DFT results

According to DFT (r2SCAN), tetragonal NdPdPt2B (P4mm, no. 99) has a cell volume per atom of 16.3 A^3/atom.
At the DFT (r2SCAN) level, monoclinic Li2Zn2TeO6 (C2/m, no. 12) shows a cell volume per atom of 10.5 A^3/atom.
At the DFT (r2SCAN) level, rhombohedral Ho2Ni3Ir (R-3m, no. 166) shows a cell volume per atom of 15.4 A^3/atom.
At the DFT (r2SCAN) level, Cr2Ru (Fd-3m) shows a cell volume per atom of 12.1 A^3/atom.
At the PBE0 level, monoclinic Ti2Si2O7 (C2/m, no. 12) shows a cell volume per atom of 11.0 A^3/atom.
At the hybrid DFT (HSE06) level, monoclinic Mg2NbN3 (C2/m, no. 12) shows a cell volume per atom of 10.3 A^3/atom.
According to HSEsol, Hg27TeS26 (F-43m) has a cell volume per atom of 25.3 A^3/atom.
According to DFT (r2SCAN), trigonal ZrTa2C2 (P-3m1, no. 164) has a cell volume per atom of 13.6 A^3/atom.
According to hybrid DFT (HSE06), tetragonal Ca2TiO4 (I4/mmm, no. 139) has a cell volume per atom of 12.3 A^3/atom.
According to DFT (r2SCAN), monoclinic AgSc5S8 (C2/m, no. 12) has a cell volume per atom of 20.7 A^3/atom.
According to r2SCAN+rVV10, wurtzite-kesterite copper zinc silicon selenide has a cell volume per atom of 20.9 A^3/atom.
According to r2SCAN+rVV10, Sc2GeTe4 (C2/m) has a cell volume per atom of 29.3 A^3/atom.
According to DFT (r2SCAN), orthorhombic YNi2In (Pmma, no. 51) has a cell volume per atom of 17.6 A^3/atom.
According to DFT (r2SCAN), tetragonal ZrAg2Si2 (I4/mmm, no. 139) has a cell volume per atom of 17.0 A^3/atom.
At the DFT (r2SCAN) level, tetragonal BaZn11 (I41/amd, no. 141) shows a cell volume per atom of 16.5 A^3/atom.
According to r2SCAN+rVV10, trigonal Hg2TeS (P3m1, no. 156) has a cell volume per atom of 30.1 A^3/atom.